Calculated properties

HSE06 hybrid DFT run on 1T-Ta2CS2 [P-3m1, trigonal] finished: calculated band gap = 0.00 eV
r²SCAN+rVV10 run on Rb2K2CdAs2 [R-3m, rhombohedral] finished: calculated band gap = 0.84 eV
HSE06 hybrid DFT run on Tl2TbDySe4 [P2/m, monoclinic] (remark: 4f levels left out) finished: calculated band gap = 1.72 eV
r2SCAN meta-GGA run on Sr3Mg4Ag4 [Immm, orthorhombic] finished: calculated band gap = 0.00 eV